{"compound": "GeSi7", "space_group": "P-43m", "method": "derived from HSE06, and from the study of doping limits (r²SCAN, against HSE06's band edges)", "energy difference between the n-type and p-type doping limits [eV]": 3.79}
{"compound": "ZnInGeAs₃", "space_group": "Cm", "method": "derived from HSE06, and from the study of doping limits (r²SCAN+rVV10, against HSE06's band edges)", "energy difference between the n-type and p-type doping limits [eV]": 0.81}
{"compound": "chalcopyrite ZnGeP₂", "space_group": "I-42d", "method": "derived from HSE06+D3, and from the study of doping limits (r²SCAN, against HSE06's band edges)", "energy difference between the n-type and p-type doping limits [eV]": 1.79}
{"compound": "Zn₂ZrTiN₄", "space_group": "Pc", "method": "derived from HSE06, and from the study of doping limits (r²SCAN, against HSE06's band edges)", "energy difference between the n-type and p-type doping limits [eV]": 1.03}
{"compound": "Mg₅Al₂Te₄Se₄", "space_group": "I-4m2", "method": "derived from HSE06, and from the study of doping limits (r²SCAN+rVV10, against HSE06's band edges)", "energy difference between the n-type and p-type doping limits [eV]": 1.14}
{"compound": "NaGe₂SiP₃", "space_group": "Pmc2₁", "method": "derived from HSE06, and from the study of doping limits (r²SCAN, against HSE06's band edges)", "energy difference between the n-type and p-type doping limits [eV]": 1.30}
{"compound": "Be₂GeSiP₄", "space_group": "I-4", "method": "derived from HSE06, and from the study of doping limits (r²SCAN, against HSE06's band edges)", "energy difference between the n-type and p-type doping limits [eV]": 2.01}
{"compound": "LiAlSi₂As₄", "space_group": "Pmn2₁", "method": "derived from HSE06, and from the study of doping limits (r²SCAN, against HSE06's band edges)", "energy difference between the n-type and p-type doping limits [eV]": 0.48}
{"compound": "AgZn₂InS₄", "space_group": "I-4", "method": "derived from HSE06, and from the study of doping limits (r²SCAN, against HSE06's band edges)", "energy difference between the n-type and p-type doping limits [eV]": 1.25}
{"compound": "Cu₂Ta₄O₁₁", "space_group": "C2/c", "method": "derived from HSE06, and from the study of doping limits (r²SCAN, against HSE06's band edges)", "energy difference between the n-type and p-type doping limits [eV]": -0.11}
{"compound": "Li₂HgZn₂SnS₆", "space_group": "P-4", "method": "derived from HSE06, and from the study of doping limits (r²SCAN, against HSE06's band edges)", "energy difference between the n-type and p-type doping limits [eV]": 0.30}
{"compound": "MgSc₄(SH)₂S₆", "space_group": "Imm2", "method": "derived from HSE06, and from the study of doping limits (r²SCAN, against HSE06's band edges)", "energy difference between the n-type and p-type doping limits [eV]": 0.38}
{"compound": "Al2Si34C35O", "space_group": "Pmm2", "method": "derived from HSE06, and from the study of doping limits (r²SCAN, against HSE06's band edges)", "energy difference between the n-type and p-type doping limits [eV]": 0.44}
{"compound": "Al₁₇P₁₈H₃", "space_group": "Cm", "method": "derived from HSE06, and from the study of doping limits (r²SCAN, against HSE06's band edges)", "energy difference between the n-type and p-type doping limits [eV]": 0.58}
{"compound": "MgAl6SiAs8", "space_group": "P-42m", "method": "derived from HSE06, and from the study of doping limits (r²SCAN, against HSE06's band edges)", "energy difference between the n-type and p-type doping limits [eV]": 0.54}
{"compound": "Li₄ZnGe₂Te₃S₄", "space_group": "Cc", "method": "derived from HSE06, and from the study of doping limits (r²SCAN+rVV10, against HSE06's band edges)", "energy difference between the n-type and p-type doping limits [eV]": 0.74}
{"compound": "Li₂ZnGeSe₄", "space_group": "I-4", "method": "derived from HSE06, and from the study of doping limits (r²SCAN+rVV10, against HSE06's band edges)", "energy difference between the n-type and p-type doping limits [eV]": 1.27}
{"compound": "Zn3BeTe4", "space_group": "P-43m", "method": "derived from HSE06, and from the study of doping limits (r²SCAN+rVV10, against HSE06's band edges)", "energy difference between the n-type and p-type doping limits [eV]": 2.41}
{"compound": "MgZnO₂", "space_group": "Pmc2₁", "method": "derived from HSE06, and from the study of doping limits (r²SCAN, against HSE06's band edges)", "energy difference between the n-type and p-type doping limits [eV]": 4.72}
{"compound": "AlSi₂₉C₂₉N", "space_group": "P31m", "method": "derived from HSE06, and from the study of doping limits (r²SCAN, against HSE06's band edges)", "energy difference between the n-type and p-type doping limits [eV]": 0.57}
{"compound": "Cu₂Al₂TeS₃", "space_group": "C2", "method": "derived from HSE06, and from the study of doping limits (r²SCAN, against HSE06's band edges)", "energy difference between the n-type and p-type doping limits [eV]": 1.17}
{"compound": "AlSi₂₃C₂₃N", "space_group": "Pm", "method": "derived from HSE06, and from the study of doping limits (r²SCAN, against HSE06's band edges)", "energy difference between the n-type and p-type doping limits [eV]": 1.03}
{"compound": "Cu₂Ga₃Al₃TeS₉", "space_group": "P1", "method": "derived from HSE06, and from the study of doping limits (r²SCAN, against HSE06's band edges)", "energy difference between the n-type and p-type doping limits [eV]": 0.63}
{"compound": "Mg₃Ga₆Al₄Sn₃P₁₆", "space_group": "P-43n", "method": "derived from HSE06, and from the study of doping limits (r²SCAN, against HSE06's band edges)", "energy difference between the n-type and p-type doping limits [eV]": 0.59}
{"compound": "MgAl₂SiC₃", "space_group": "P6₃mc", "method": "derived from HSE06, and from the study of doping limits (r²SCAN, against HSE06's band edges)", "energy difference between the n-type and p-type doping limits [eV]": -0.53}
{"compound": "BeAlPSe", "space_group": "P3m1", "method": "derived from HSE06, and from the study of doping limits (r²SCAN+rVV10, against HSE06's band edges)", "energy difference between the n-type and p-type doping limits [eV]": 1.27}
{"compound": "Zn₂OSe", "space_group": "I-42d", "method": "derived from HSE06, and from the study of doping limits (r²SCAN, against HSE06's band edges)", "energy difference between the n-type and p-type doping limits [eV]": 2.77}
{"compound": "Ag4Hg4V3O12(AsO4)", "space_group": "C2", "method": "derived from HSE06, and from the study of doping limits (r²SCAN, against HSE06's band edges)", "energy difference between the n-type and p-type doping limits [eV]": 0.57}
{"compound": "CdZnGe2As4", "space_group": "I-4", "method": "derived from HSE06, and from the study of doping limits (r²SCAN, against HSE06's band edges)", "energy difference between the n-type and p-type doping limits [eV]": 1.06}
{"compound": "NaMg6GaS8", "space_group": "Fm-3m", "method": "derived from HSE06, and from the study of doping limits (r²SCAN, against HSE06's band edges)", "energy difference between the n-type and p-type doping limits [eV]": 0.81}
{"compound": "defect chalcopyrite ZnGa2Se4", "space_group": "I-4", "method": "derived from HSE06, and from the study of doping limits (r²SCAN+rVV10, against HSE06's band edges)", "energy difference between the n-type and p-type doping limits [eV]": 1.41}
{"compound": "Al₄Si₂C₅", "space_group": "P2₁/c", "method": "derived from HSE06, and from the study of doping limits (r²SCAN, against HSE06's band edges)", "energy difference between the n-type and p-type doping limits [eV]": 0.95}